Crystal  Symmetry  System  Theory  Result
PtSe<sub>2</sub> (platinum(IV) selenide)  -  2D slab, +0.75% biaxial strain in its plane  PBEsol  mean nearest-neighbor separation 2.503 Å; vertical distance between the top and bottom atoms 2.562 Å; shortest Pt–neighbor distance in the first coordination shell 2.503 Å; distance from Pt to its farthest first-shell neighbor 2.503 Å
BN  Fmm2  +2.4% uniaxial strain along [100], other dimensions held  LDA (VWN)  harmonic average of the effective mass of holes over crystal directions 0.903 mₑ
BaSnTi<sub>2</sub>O<sub>6</sub>  P4/mmm  -  PBEsol  a 3.943 Å; c lattice constant 7.867 Å; ρ 6.079 g/cm³; mean nearest-neighbor separation 2.122 Å
NbWV<sub>2</sub>O<sub>8</sub>  Cmm2  +2.4% biaxial strain in the (100) plane  PBE  magnetic moment per atom 0.25 μB/atom